## monoclinic C₈H₁₀Cu₂F₄N₄O₂ in P2₁/c, No. 14
r2SCAN+rVV10 results
E_hull: 200 meV per atom
cohesive energy E_c: 4.63 eV per atom
mass density: 2.43 g/cm^3

## K2Pb3Br8 in C2/m
r2SCAN+rVV10 results
effective mass of electrons: 0.55 mₑ

## orthorhombic Y₂CoRhAl₄ in Amm2, No. 38
r²SCAN results
electron occupation of the 4d subshell per yttrium atom: 2.1
band center ε_4d − E_F of occupied Y states: -2.31 eV
electron occupation of the 3d subshell per cobalt atom: 8.0
band center ε_3d − E_F of occupied Co states: -1.39 eV
electron occupation of the 4d subshell per rhodium atom: 8.5
band center ε_4d − E_F of occupied Rh states: -2.93 eV

## orthorhombic V₆Mo₅Rh in Immm, No. 71
r²SCAN results
unscreened intraband plasma energy: 5.52 eV
lowest bare plasma energy over all polarisations: 5.34 eV
energy of the lowest-lying plasmon: 11.09 eV
plasmonic quality factor −ε_1/ε_2 at 633 nm: 0.21
solar absorptance α_s (opaque): 33 %
daylight transmittance of a 10 nm film: 15 %